Crystal & Space group & System & Method & Remark & Result \\
\hline
beta-Ga2O3 & C2/m & In at the Ga position adjacent to a Ga self-interstitial, charge +1, on the Ga site with 6 O at 1.94 to 2.07 Å, atom: O with 3 Ga at 1.86 to 2.04 Å and 1 In at 2.20 Å, 2.0 Å from the defect & DFT-r2SCAN & - & ground-state q_Bader(O) -1.30 e; shift in the QTAIM atomic charge of O from its value in the defect-free crystal 0.01 e \\
gaseous tetrachlorooxotungsten (WOCl4) & - & O atom (bonded to W), isolated molecule & r²SCAN on r²SCAN+rVV10 geometries & - & Bader atomic charge q(O) in the electronic ground state -0.72 e; O Bader charge (core-hole state, incl. hole charge) -0.46 e \\
α-quartz SiO2 & - & Al at the Si position adjacent to As at the Si position, charge 0, atom: O with 1 As at 1.64 Å and 1 Al at 1.81 Å, 1.6 Å from the defect & DFT-r2SCAN & - & ground-state q_Bader(O) -1.25 e; shift in the QTAIM atomic charge of O from its value in the defect-free crystal 0.37 e \\
p(2×2) asymmetric-dimer reconstruction of clean Si(100) & - & O atom (bonded to C and Ti; one of 2 alike) of intact adsorbed Ti(OMe)4, 0.85 nm⁻² coverage & r²SCAN on r²SCAN+rVV10 geometries & less sure, as electrons probably drifted into a level that the hole pulls down & O Bader charge (core-hole state, incl. hole charge) -0.69 e; adsorbate Bader electron gain in the core-hole state (overstates charge transfer) 0.42 \\
monoclinic HfO2(010) between TiN(001) electrodes & - & O atom (bonded to 3 Hf at 1.99 to 2.15 Å; 2.6 Å from the defect's centre; 4.1 Å into the monoclinic HfO2(010) from the electrode's outer plane) at interstitial N (2.1 Å into the monoclinic HfO2(010) from the electrode's outer plane) in a stack & DFT-r2SCAN & one small model of the interface; the stack has a lower, rebuilt form; includes a wider rearrangement of the stack; atoms move off their sites & net atomic charge of O from Bader analysis of the ground state -1.32 e; increase in electron population on the core-hole atom from states within about 1 eV of the Fermi energy 0.00 \\
bare Ir(111) & - & O atom (in O2; bonded to O, and to 2 Ir of the surface) of reacted O3 (split into O2 (on Ir) and O (on Ir)), coverage 0.98 per nm² & r²SCAN on r²SCAN+rVV10 geometries & other products may be lower & Bader atomic charge q(O) in the electronic ground state -0.42 e; O Bader charge (core-hole state, incl. hole charge) -0.35 e; adsorbate Bader electron gain in the core-hole state (overstates charge transfer) 0.86 \\
bixbyite In2O3 & Ia-3 & Si on In's site next to a vacancy of O, charge +3, on the In site with 6 O at 2.13 to 2.23 Å, atom: O with 1 Si at 1.66 Å and 3 In at 2.38 to 2.43 Å, 1.7 Å from the defect & DFT-r2SCAN & - & ground-state q_Bader(O) -1.50 e; shift in the QTAIM atomic charge of O from its value in the defect-free crystal -0.21 e \\
TiN & Fm-3m & oxygen trapped by the nitrogen vacancy, oxygen with 6 Ti in its first coordination shell & DFT-r2SCAN & - & O Bader charge -1.45 e; O Bader volume 10.9 Å^3 \\